DFT results

## BaTiN2 (P4/nmm, tetragonal), (001) slab
RPBE results
energy of adsorption of H2O (GGA-RPBE): -0.37 eV

## Ba21OSe6S8F12 (P-31m, trigonal), (2-1-14) slab
RPBE results
energy of adsorption of H2O (GGA-RPBE): -0.50 eV

## Rh2Ir2Cu (P-3m1, trigonal), (0001) slab, slab: large
RPBE results
energy of adsorption of H2O (GGA-RPBE): -0.11 eV

## RbTa7Mo2N10 (P-6m2, hexagonal), (0001) slab
RPBE results
energy of adsorption of H2O (GGA-RPBE): -0.79 eV

## Ca9W2O9 (P4/nmm, tetragonal), (001) slab
RPBE results
energy of adsorption of H2O (GGA-RPBE): -0.77 eV

## purple plague (AuAl2) (Fm-3m, cubic), (111) slab
RPBE results
energy of adsorption of H2O (GGA-RPBE): -0.52 eV

## Ni12Pd4B (Im-3m), (111) surface, slab: large
RPBE results
energy of adsorption of H2O (GGA-RPBE): -0.20 eV
energy of adsorption of NH3 (GGA-RPBE): -0.96 eV
E_ads(H2O) − E_ads(NH3) (RPBE): 0.77 eV

## Ni12Ga4B (Im-3m), (111) surface, slab: large
RPBE results
energy of adsorption of H2O (GGA-RPBE): -0.18 eV
energy of adsorption of NH3 (GGA-RPBE): -0.89 eV
E_ads(H2O) − E_ads(NH3) (RPBE): 0.71 eV

## Mo3OsPt2 (Pmma, orthorhombic), (001) slab, slab: large
RPBE results
energy of adsorption of H2O (GGA-RPBE): -0.24 eV
energy of adsorption of NH3 (GGA-RPBE): -0.69 eV
E_ads(H2O) − E_ads(NH3) (RPBE): 0.45 eV